Compound, Symmetry, System, Theory, Remark, "Local Arrhenius slope −k_B ∂ln D/∂(1/T) at 300 °C for net-transport, non-tracer D of whole formula units along a [eV]", "log10 D_a of whole formula units (D_a in cm²/s, net transport along a, not tracer) at 100 °C", "log10 D_a of whole formula units (D_a in cm²/s, net transport along a, not tracer) at 300 °C", "log10 D_a of whole formula units (D_a in cm²/s, net transport along a, not tracer) at 400 °C"
orthorhombic Al6Re, "Cmcm, orthorhombic", 0.2 at.% excess Re, PBEsol + transition-state theory with r2SCAN vibrations, the same calculation in r2SCAN missed its lab check on diffusion in compounds; a lower path may exist, 2.32, -33.1, -22.2, -19.1